When amorphous 57.5Al₂O₃–42.5HfO₂ (mol%) is calculated with r2SCAN+rVV10 (remark: a learned potential made the glass), the mass density is 5.342 g/cm^3, the Young's modulus is 156 GPa, the mean cation coordination number is 5.14, the average nearest-neighbor bond length is 1.912 Å and the ΔE_f is -3.37 eV/atom. When amorphous Hf84Si16 oxide is calculated with r2SCAN+rVV10 (remark: a learned potential made the glass), the mass density is 8.152 g/cm^3, the Young's modulus is 126 GPa, the mean cation coordination number is 5.85, the average nearest-neighbor bond length is 2.047 Å and the ΔE_f is -3.59 eV/atom. We ran r2SCAN on amorphous In56Mg24Si20 oxide (remark: a learned potential made the glass) and found that its static dielectric constant ε_0 is 14.6. We ran r2SCAN on amorphous 46In₂O₃–54SnO₂ (mol%) (remark: a learned potential made the glass) and found that its static dielectric constant ε_0 is 16.2. When amorphous 63In₂O₃–37Ga₂O₃ (mol%) is calculated with r2SCAN+rVV10 (remark: a learned potential made the glass), the mass density is 6.357 g/cm^3, the Young's modulus is 108 GPa, the mean cation coordination number is 5.24, the average nearest-neighbor bond length is 2.072 Å and the ΔE_f is -1.86 eV/atom. When amorphous 50GeO₂–36.4TiO₂–8Ta₂O₅–5.7La₂O₃ (mol%) is calculated with r2SCAN+rVV10 (remark: a learned potential made the glass), the mass density is 4.788 g/cm^3, the Young's modulus is 73.8 GPa, the mean cation coordination number is 5.12, the average nearest-neighbor bond length is 1.961 Å and the ΔE_f is -2.62 eV/atom. We ran r2SCAN+rVV10 on amorphous 69.3TiO₂–30.7Al₂O₃ (mol%) (remark: a learned potential made the glass) and found that its mass density is 3.644 g/cm^3, its Young's modulus is 139 GPa, its mean cation coordination number is 5.19, its average nearest-neighbor bond length is 1.892 Å and its ΔE_f is -3.26 eV/atom. When a-Ge₂₉Sn₁₂Si₉Te₅₀ is calculated with r2SCAN with HSE06's shift (remark: a learned potential made the glass; this method failed a lab check: Tauc gap, between like materials), the calculated optical gap E_opt from Tauc extrapolation is 0.392 eV. We ran HSE06 on a-Ge₂₆Si₇Sb₅S₄₉.₆Se₁₂.₄ (remark: a learned potential made the glass) and found that its calculated E_g excluding tail states is 2.76 eV. When amorphous Ge17As8Se75 is calculated with r2SCAN+rVV10 (remark: a learned potential made the glass), the mass density is 4.167 g/cm^3, the Young's modulus is 12.8 GPa, the mean coordination number ⟨r⟩ is 2.42, the average nearest-neighbor bond length is 2.383 Å and the ΔE_f is -0.0939 eV/atom. When amorphous 29In₂O₃–32.3SnO₂–24.5ZrO₂–14.2MgO (mol%) is calculated with r2SCAN (remark: a learned potential made the glass), the static dielectric constant ε_0 is 16.7. We ran r2SCAN+rVV10 on amorphous Hf74La18Si8 oxide (remark: a learned potential made the glass) and found that its mass density is 8.333 g/cm^3, its Young's modulus is 132 GPa, its mean cation coordination number is 6.38, its average nearest-neighbor bond length is 2.169 Å and its ΔE_f is -3.70 eV/atom. We ran r2SCAN+rVV10 on amorphous 53.8Ta₂O₅–46.2ZrO₂ (mol%) (remark: a learned potential made the glass) and found that its mass density is 7.118 g/cm^3, its Young's modulus is 108 GPa, its mean cation coordination number is 5.94, its average nearest-neighbor bond length is 2.022 Å and its ΔE_f is -3.20 eV/atom. When amorphous 43.9In₂O₃–41.7ZnO–14.4SnO₂ (mol%) is calculated with r2SCAN (remark: a learned potential made the glass), the static dielectric constant ε_0 is 16.4. When a-Si₀.₅₃Sr₀.₂₁Y₀.₁₉Ca₀.₀₇O₁.₂₄₃N₀.₂₅₅ is calculated with r2SCAN with HSE06's shift (remark: a learned potential made the glass), the calculated optical gap E_opt from Tauc extrapolation is 5.21 eV and the n(633 nm) is 1.758. We ran r2SCAN with HSE06's shift on amorphous 54.9Al₂O₃–22.1Y₂O₃–23SrO (mol%) (remark: a learned potential made the glass) and found that its calculated optical gap E_opt from Tauc extrapolation is 5.53 eV and its n(633 nm) is 1.754.